Computed values

DFT (LDA) run on trigonal TiMoSe3Te (space group P3m1) (remark: doubtful: it includes the strain energy of another functional's geometry) finished: formation energy from the elements = -0.76 eV/atom
r2SCAN+rVV10 run on Mg3ZnO4 (space group Cmmm) finished: Hill-averaged shear modulus G_H = 117.0 GPa, Young's modulus (Voigt–Reuss–Hill average) = 287.4 GPa, energy per atom referenced to the R-3m structure = -1.74 meV/atom
r2SCAN+rVV10 run on orthorhombic nickel aluminum arsenide (Ni2AlAs) (space group Pmc21), (100)-plane biaxial strain: +1% finished: density of states N(E) averaged over approximately E_F ± 0.2 eV = 0.334 states/eV per atom
DFT (LDA) run on trigonal Nb2Re2S5Se3 (space group P3m1) finished: theoretical energy gap = 0.00 eV
rev-vdW-DF2 run on hexagonal niobium molybdenum telluride (NbMoTe4) (space group P-6m2), (0001)-plane biaxial strain: +2.4% finished: lattice strain Δd/d_0 of the (0001) planes = -1.261 %
DFT-PBE run on Sb3InSe2Te4, sheet finished: mean NN distance = 2.920 Å, thickness d from the bottommost to the topmost atom = 7.024 Å, lattice parameter a = 4.220 Å, unit-cell parameter b = 7.345 Å, In-site bond length averaged over the 6 nearest neighbours = 2.947 Å
DFT-r2SCAN run on orthorhombic HfGeSi (space group Fdd2), lattice fixed to that of TiGeSi finished: density of states N(E) averaged over approximately E_F ± 0.2 eV = 0.257 states/eV per atom
DFT-r2SCAN run on As2Sn2O7 (space group Fd-3m) (remark: doubtful) finished: effective mass of electrons = 0.41 m0
DFT-r2SCAN run on orthorhombic titanium molybdenum nitride (Ti3MoN2) (space group Imm2) (remark: doubtful: it includes the strain energy of another functional's geometry) finished: formation energy from the elements = -1.18 eV/atom
DFT-PBE run on ZrSiC2 (space group R3m), +1.5% biaxial strain in the (0001) plane finished: softest optical mode frequency at q = 0 (negative if unstable) = 142.0 cm-1
DFT-PBEsol run on tetragonal ZnZrO2Se (space group P4/mmm) finished: density of states N(E) averaged over approximately E_F ± 0.2 eV = 0.276 states/eV per atom
MACE-MPA-0 (machine-learned potential) run on MnFePtCo5 (space group Pmmm) finished: Hill-averaged shear modulus G_H = 83.22 GPa, Young's modulus (Voigt–Reuss–Hill average) = 216.3 GPa, Poisson's ratio ν_H in the Hill approximation = 0.300, v_L (polycrystal) = 5.316 km/s, polycrystalline shear wave velocity = 2.842 km/s, Debye temperature (elastic) = 411.7 K